PdAu₂Te₆ (space group P3̄1m) by HSE06 => computed band gap 0.00 eV
ScPtZnIn (space group F-43m) by HSE06 => computed band gap 0.00 eV